DFT results

When (benzene)(1,3-cyclohexadiene)ruthenium adsorbed on Si(100)-(2×1), with one Cl on each dimer atom (molecular adsorbate, areal density 0.85 nm⁻²) is calculated with r2SCAN+rVV10 (remark: the gap nearly closes, so it's sensitive to the cell and method), the shortest nonbonded Ru···Cl distance between adsorbate Ru and surface Cl is 3.93 Å, the largest change in Ru-C bond length on adsorption is 0.035 Å and the maximum change in C–C bond length upon adsorption is -0.013 Å.